At the optPBE-vdW level, GaIn₄AsSb₄ in Imm2 (-1.2% biaxial strain in the (001) plane) shows a volume of 33.8 Å³/atom.